First-principles data

| compound | symmetry | theory | energy of formation [eV/atom] |
|---|---|---|---|
| tetragonal ordered Mg0.8Zn0.2O | I4/m | r2SCAN+D3(BJ) | -2.75 |
| rhombohedral NiHgF6 | R-3 | r2SCAN | -1.70 |